Simulation summary

r2SCAN meta-GGA predicts that WNi3 in Pm-3n, cubic has a density of 12.70 g/cm³, a mean distance to the nearest neighbour of 2.342 Å, a lattice constant a of 4.549 Å and a shortest distance from W to another atom of 2.543 Å.
DFT-LDA gives TlCdInI6 in P312, trigonal (remark: doubtful: it relaxed to a cell whose proportions differ from the given one's by over 8%) a formation energy of -1.04 eV per atom.
HISS gives Y4AgAl3 in I4/mmm, tetragonal a density of states within about 0.2 eV of the Fermi level of 0.403 states/eV per atom.
HSE06+D3(BJ) predicts that AgHSe in Aem2, orthorhombic (remark: doubtful: it relaxed to a cell whose proportions differ from the given one's by over 8%) has a volume of 19.6 Å³ per atom.